Simulation summary

DFT (r2SCAN) gives Al$_3$As$_2$Sb in P3m1, No. 156 (+1% (0001) biaxial strain, out-of-plane dimension fixed) a hole mass (harmonic mean over directions) of 0.298 m_e, an energy relative to the unstrained cell of 2.535 meV/atom and a mean in-plane stress, positive in tension of 1.600 GPa. DFT (LDA) predicts that ordered Sn$_{0.125}$Si$_{0.875}$C in Cm, No. 8 (uniaxial ε_[001] = -4.5%, ε$_⊥$ = 0) has a hole mass (harmonic mean over directions) of 1.162 m_e. DFT-PBE gives BaCaTi2O6 in P4/mmm (+1.5% biaxial strain in the (110) plane) (remark: doubtful) a hole mass (harmonic mean over directions) of 1.263 m_e. DFT-PBEsol predicts that Al$_6$P$_5$As in Pm, No. 6 has a hole mass (harmonic mean over directions) of 0.330 m_e.